{"compound": "K2CuGaS3", "space_group": "C2/m", "method": "r²SCANh", "E_form [eV per atom]": -1.08}
{"compound": "Cu2WO4", "space_group": "No. 15", "method": "r²SCAN", "E_form [eV per atom]": -1.48}
{"compound": "Ta7MoN8", "space_group": "No. 44", "method": "r²SCAN", "E_form [eV per atom]": -1.23}
{"compound": "CrFe2", "space_group": "No. 164", "method": "r²SCAN", "E_form [eV per atom]": 0.19}
{"compound": "ScNb2AlB4", "space_group": "No. 194", "method": "r²SCAN", "E_form [eV per atom]": -0.81}
{"compound": "LiHf2ZrSe6", "space_group": "No. 162", "method": "r²SCAN", "E_form [eV per atom]": -1.56}
{"compound": "Mn2FeRu5", "space_group": "No. 123", "method": "r²SCAN", "E_form [eV per atom]": 0.01}
{"compound": "Sc4P3", "space_group": "No. 139", "method": "r²SCAN", "E_form [eV per atom]": -1.42}